According to HSE06, the (Ti_Hf + Lu_Hf) complex in monoclinic hafnium(IV) oxide (charge +2, spin 3/2, about C1 symmetry, nucleus: Ti with 7 O at 1.83 to 2.21 Å, part of the defect, 2.12 Å from the atom with the most spin) has a net unpaired spin inside the atomic Voronoi polyhedron of -0.057 electrons, a site-projected net spin of s character (PAW sphere) of -0.003 electrons, a p-orbital spin population in the atom's PAW sphere of -0.005 electrons and an integrated d spin density inside the atomic PAW sphere of -0.055 electrons.
According to r2SCAN on HSE06 geometries, the (P_C + Mg_Si) complex in 4H-carborundum (P63mc) (4H polytype, charge +2, spin 3/2, on the quasi-cubic site of C and the quasi-cubic site of Si, about C3v symmetry, nucleus: C with 4 Si at 1.93 to 1.97 Å and 1 Mg at 2.36 Å, 3.15 Å from the atom with the most spin) has a net unpaired spin inside the atomic Voronoi polyhedron of 0.061 electrons.